Within transition-state theory on rev-vdW-DF2//r²SCAN+rVV10, the reaction MoCl5 → MoCl4* + Cl* at a full inhibitor layer of trimethoxy(propyl)silane (bound by Si(nPr)(OMe)3 → SiC5H13O2* + CH2O* + ½ H2; 2.0 per nm²) on bare Mo(110) surface (10 Pa gas pressure, 1.54 nm² cell) (remark: not checked against measurements; an upper limit; the adsorbed precursor is ionized, so this holds only at about one per cell; the inhibitors move aside, over an unknown barrier; with estimated vibrations) is found to have a log10 of the net rate per site in s⁻¹ at 250 °C, ignoring competing reactions of 4.1, a log10 of the net rate per site in s⁻¹ at 400 °C, ignoring competing reactions of 4.1 and a log10 of the net rate per site in s⁻¹ at 550 °C, ignoring competing reactions of 4.0.
The reaction CF3COOH → C2O2F3* + H* on a-Si$_{3}$N$_{4}$ slab terminated by NH$_{2}$ (4.3 nm⁻²) and NH (4.3 nm⁻²) (10 Pa gas pressure, 1.16 nm² cell) was studied in transition-state theory on optB88-vdW//r²SCAN+rVV10 (remark: r2SCAN+rVV10 missed its lab check on sticking probabilities; its edge-sharing tetrahedra may be unusually reactive; no saddle was found; one patch of a glass that a learned potential made; the product can fall back, so it assumes a further step that takes 1 s; the slab has a lower form), where its log10 of the net rate per site in s⁻¹ at 150 °C, ignoring competing reactions equals 3.3, its log10 of the net rate per site in s⁻¹ at 250 °C, ignoring competing reactions equals 0.1, its log10 of the net rate per site in s⁻¹ at 350 °C, ignoring competing reactions equals -2.1 and its log10 of the net rate per site in s⁻¹ at 450 °C, ignoring competing reactions equals -3.7.
Within transition-state theory on rev-vdW-DF2//r²SCAN+rVV10, the reaction [C5H14NSi]* + SiH2(NEt2)2 → NEt2* + [C5H14NSi]SiH2(NEt2)* (SiH2(NEt2)2 = bis(diethylamino)silane) at a full inhibitor layer of (dimethylamino)trimethylsilane (bound by SiMe3(NMe2) → SiC5H14N* + ½ H2; 2.0 per nm²) on bare W(110) surface (10 Pa gas pressure, 1.48 nm² cell) (remark: not checked against measurements; from a constrained structure, not a true saddle; the final products' energy is unknown; with estimated vibrations) is found to have a log10 of the net rate per site in s⁻¹ at 150 °C, ignoring competing reactions of -44.7, a log10 of the net rate per site in s⁻¹ at 250 °C, ignoring competing reactions of -36.9 and a log10 of the net rate per site in s⁻¹ at 350 °C, ignoring competing reactions of -31.5.
Within transition-state theory on r²SCAN+rVV10, the reaction O-H* + MoO2Cl2 → O-MoO2Cl* + HCl at a full inhibitor layer of butyltrihydroxysilane (bound by Si(nBu)(OH)3 + H* → SiC4H11O2* + H2O; 2.8 per nm²), less one molecule per cell, on amorphous SiO$_{2}$ film surface with an areal OH density of 4.1/nm² (10 Pa gas pressure, 1.45 nm² cell) (remark: not checked against measurements; one patch of a glass that a learned potential made; the slab has a lower form; with estimated vibrations) is found to have a log10 of the net rate per site in s⁻¹ at 250 °C, ignoring competing reactions of 4.1, a log10 of the net rate per site in s⁻¹ at 400 °C, ignoring competing reactions of 3.2 and a log10 of the net rate per site in s⁻¹ at 550 °C, ignoring competing reactions of 2.4.